crystal & space group & case & method & remark & quadrupole coupling eQVzz/h of ⁹¹Zr [MHz] & net spin on the atom (in its Voronoi cell) [electrons] \\
\hline
monoclinic ZrO2 & P21/c & Cl on O's site next to Ge on Zr's site, charge 0, spin 1/2, on the O site with 3 Zr at a mean 2.09 Å, about C1 symmetry, nucleus: Zr with 6 O at 2.05 to 2.24 Å and 1 Cl at 2.44 Å, 4.57 Å from the atom with the most spin & PBEsol on HSE06 geometries & this charge is never the stable one & -14.1 & 0.027 \\